Simulation summary

compound & symmetry & functional & result \\
\hline
Bi2Hg3TaF12 & P-1 & r2SCAN+rVV10 & crystallographic density D$_{x}$ 7.54 g/cc; E$_{compound}$ − E$_{competing}$ phases 88 meV/atom; E$_{coh}$ 3.91 eV per atom; DOS at E$_{F}$ 0.03 per eV per atom \\
Ga$_{3}$Ir$_{4}$As$_{3}$Se$_{6}$ & R$\bar{3}$ & r2SCAN+rVV10 & crystallographic density D$_{x}$ 8.79 g/cc; E$_{compound}$ − E$_{competing}$ phases 151 meV/atom; E$_{coh}$ 4.53 eV per atom \\
MoNS & P6$_{3}$/mmc & r2SCAN+rVV10 & crystallographic density D$_{x}$ 5.82 g/cc; E$_{compound}$ − E$_{competing}$ phases 94 meV/atom; E$_{coh}$ 5.28 eV per atom \\
InAlSb2 & R3m & r2SCAN+rVV10 & crystallographic density D$_{x}$ 5.03 g/cc; E$_{compound}$ − E$_{competing}$ phases 15 meV/atom; E$_{coh}$ 3.20 eV per atom \\